DFT results

TlFeO2 (R3) | r2SCAN+U | theoretical density 6.65 g/cm^3
beryllium molybdate (I-4) | DFT-r2SCAN | theoretical density 2.44 g/cm^3 | E_compound − E_competing phases 13 meV per atom | E_coh per atom 5.82 eV atom⁻¹
MoBe4C3 (R-3m) | DFT-r2SCAN | theoretical density 4.57 g/cm^3 | E_coh per atom 5.63 eV atom⁻¹ | DOS at the Fermi level 0.10 per eV per atom
Ag3NiF6 (P4/mmm) | r2SCAN+U | theoretical density 5.82 g/cm^3 | E_compound − E_competing phases 88 meV per atom